Calculated properties

Compound & Case & Functional & Remark & Result \\
\hline
alpha-Al2O3 & complex formed by Ge at the Al position and a vacancy on the O sublattice, ground-state structure at each charge state q & r2SCAN meta-GGA & not checked against measurements & acceptor ionization energy (0/−) 5.27 eV; pressure coefficient of the (0/-1) transition level relative to the valence band maximum 24 meV/GPa; pressure coefficient of the depth of the (0/-1) charge transition level below the conduction band edge 26 meV/GPa \\
H on N's site in free-standing monolayer h-BN & - & r2SCAN+rVV10 & such values missed their lab check & charge-state transition level (2+/+) referenced to the VBM -1.02 eV; vacuum-aligned ε(+2/+1) -7.07 eV; charge-state transition level (+/0) referenced to the VBM -0.19 eV; vacuum-aligned ε(+1/0) -6.23 eV; acceptor ionization energy (0/−) 4.86 eV; vacuum-aligned ε(0/-1) -1.18 eV \\